| Compound | Symmetry | System | Method | Remark | Result |
|---|---|---|---|---|---|
| Mg2Zn3O5 | #44 | - | PBE+D3(BJ) | doubtful | hole mass (harmonic mean over directions) 1.206 m_e |
| CrTi3HfN5 | #107 | - | PET-OMat-S (machine-learned potential) | - | elastic constant C44 102.6 GPa; Poisson's ratio (Hill average) 0.268; longitudinal speed of sound in a polycrystal 7.679 km/s; transverse speed of sound in a polycrystal 4.326 km/s; elastic Debye temperature 665.1 K |
| tetragonal LiInO2 | - | (001) in-plane biaxial strain of +1.2% | DFT (PBE) | - | calculated smallest direct gap 2.329 eV |
| TaCuAl2 | I4/mmm | +1.12% shear strain between [100] and [001] | DFT (PBE) | - | density of states within about 0.2 eV of the Fermi level 1.095 states/eV per atom; mean Fermi velocity 2.758 10⁵ m/s; energy relative to the unstrained cell 0.408 meV/atom; shear stress 0.760 GPa |
| Y10Ge3Si3 | #189 | - | rev-vdW-DF2 | doubtful: it includes the strain energy of another functional's geometry | formation energy -0.8 eV per atom |
| tetragonal MoO2 | - | ε_[001] = +3.6%, uniaxial | WC | - | calculated band gap 0.0 eV |
| Nb2TiVS8 | Cm | +3% biaxial strain in the (001) plane | DFT (PBE) | - | magnetic moment 0.1 μB per atom |
| Ni3In2Sb2 | C2/m | -1.5% biaxial strain in the (001) plane | r2SCAN meta-GGA | - | longest distance from Ni to its first shell of neighbours 2.899 Å; strain normal to the (001) plane 1.433 % |
| Y3Sc4N7 | #12 | C2/m ordered phase, 43% dissimilar pairs | r2SCAN meta-GGA | - | density 5.027 g/cm³; mean distance to the nearest neighbour 2.295 Å; lattice constant a 14.48 Å; lattice constant b 3.303 Å; lattice constant c 8.119 Å; β of the conventional cell 112.1 ° |
| MoTiSe3Te | #11 | ε_[100] = -0.5%, uniaxial | DFT-LDA | - | calculated band gap 0.0 eV |
| AlBNP | #187 | - | DFT-LDA | - | volume 15 Å³ per atom |
| Pb2HgS3 | #156 | - | DFT (PBEsol) | - | density 6.408 g/cm³; mean distance to the nearest neighbour 2.672 Å; lattice constant a 4.172 Å; lattice constant c 24.45 Å; mean distance from the Pb site to its 4 nearest neighbours 2.837 Å |
| HfTaN2 | #164 | - | rev-vdW-DF2 | - | volume 11 Å³ per atom |
| monoclinic HfO2 | - | (010) in-plane biaxial strain of -1% | PET-OMAD-S (machine-learned potential) | - | energy relative to the unstrained cell 1.516 meV/atom; mean in-plane stress, positive in tension -2.176 GPa |
| CdHgMg3Se5 | #44 | - | DFT (PBE) | - | electron effective mass 0.13 electron masses |
| half-Heusler HfCoBi | F-43m | - | r2SCANh | - | calculated band gap 1.5 eV |
| Pb3ZrHf2O9 | #99 | - | optB88-vdW | - | calculated band gap 2.2 eV |
| InAlPSb | #115 | ε_[100] = -3%, uniaxial | SevenNet-l3i5 (machine-learned potential) | - | energy relative to the unstrained cell 5.226 meV/atom; uniaxial stress, positive in tension -1.999 GPa |
| VTaO4 | #119 | FM state | DFT-LDA | doubtful: it includes the strain energy of another functional's geometry | formation energy -2.9 eV per atom |
| Nb3CN2 | #12 | - | PET-OMAD-S (machine-learned potential) | - | lowest optical phonon at the zone centre (negative if imaginary) -64.69 cm⁻¹ |
| BaCaPd4Sb4 | #139 | lattice fixed to that of BaCaPd4As4 | r2SCAN meta-GGA | - | mean distance to the nearest neighbour 2.745 Å; mean distance from the Sb site to its 6 nearest neighbours 2.661 Å |
| Li5PS4Cl2 | #38 | - | GW (G0W0 from PBE) | - | calculated band gap 4.7 eV |
| CdPb4Se5 | #119 | - | PET-OMAD-S (machine-learned potential) | - | volume 36 Å³ per atom |
| ZrTi4N5 | #166 | - | r2SCAN meta-GGA | - | formation energy -1.9 eV per atom |
| Co3Cu3Sn2 | R-3m | - | MACE-MPA-0 (machine-learned potential) | - | elastic constant C44 33.15 GPa |
| BiSb | Fm-3m | - | DFT (PBE) | - | volume 33 Å³ per atom |
| FeCuZnAl | #99 | P = 8 GPa | PW91 | - | density of states within about 0.2 eV of the Fermi level 0.533 states/eV per atom; mean Fermi velocity 3.578 10⁵ m/s; spin polarisation near the Fermi level -29.76 %; largest spin moment on one atom 1.942 μB |
| Ti2Ni2GaP | R3m | - | r2SCAN meta-GGA | - | shear modulus (Hill average) 89.59 GPa; Young's modulus (Hill average) 226.6 GPa; elastic constant C11 283.9 GPa; elastic constant C12 104.7 GPa; elastic constant C13 92.33 GPa |
| Li2TaNbO6 | #146 | (0001) in-plane biaxial strain of +1% | GLLB-SC | - | calculated smallest direct gap 6.008 eV |
| SrZn2Ge2 | #139 | ε_[100] = +2%, uniaxial | r2SCAN meta-GGA | - | volume 20 Å³ per atom |
| Li2HfWO6 | #146 | applied [0001]–[1-100] shear of +1.5% | DFT (PBE) | - | mean distance to the nearest neighbour 1.962 Å; shortest distance from O to its first shell of neighbours 1.880 Å; longest distance from O to its first shell of neighbours 2.402 Å |
| SrCa2F6 | #139 | (001) in-plane biaxial strain of -2% | DFT (PBE) | - | strain normal to the (001) plane 1.171 % |